Calculated properties

Within optB86b-vdW, a 5-layer stack of WS2 in AbA BcB CbC BcB CaC stacking (sites lettered from the bottom, anions in capitals) (remark: not checked against measurements; this method probably binds layers somewhat too strongly) is found to have a binding energy per pair of adjacent layers of 25.25 meV/Å^2.
a 6-layer WSe₂ slab in AbA CaC AbA BcB CaC AbA registry (stacking listed bottom to top, anions in uppercase) was studied in DFT (LDA) (remark: not checked against measurements; the LDA lacks long-range dispersion), where its binding energy per pair of adjacent layers equals 12.44 meV/Å^2.
Within DFT (LDA), an antiparallel bilayer of WGe2N4 sliding from AbBcBbA BaAcAaB to AbBcBbA CbBaBbC stacking (stacking listed bottom to top, anions in uppercase) (remark: not checked against measurements; the LDA lacks long-range dispersion) is found to have an interlayer binding energy (in AbBcBbA BaAcAaB stacking) of 13.95 meV/Å².
a bilayer heterojunction with a PtS₂ top layer and a polar CuInP₂S₆ bottom layer (cells: √3×√3 on 1×1, rotation: 30°, strained to fit: polar layer, its dipole: toward PtS₂, its contact side: with Cu) was studied in optB86b-vdW (remark: not checked against measurements; this method probably binds layers somewhat too strongly), where its interlayer E_bind equals 23.26 meV/Å^2.